GGA-PBEsol gives V2Se3 (vanadium selenide) (space group P21/m) a lattice parameter a of 6.254 Å, a b-axis lattice constant of 3.268 Å, a c-axis length of 8.636 Å, a density ρ of 6.570 g cm⁻³, an average distance from each atom to its closest neighbor of 2.417 Å and a β (conventional cell) of 104.0 °.
r²SCAN gives Sb on the vanadium site (Sb_V) in Y2VO5 (yttrium vanadium oxide) (space group C2/c) (substituted fraction x = 1/4) a lattice parameter a of 15.15 Å, a b-axis lattice constant of 6.796 Å, a c-axis length of 10.43 Å, a mean distance between the dopant and its 4 nearest neighbours of 2.169 Å and a lattice volume change on a per-atom basis of 1.150 %.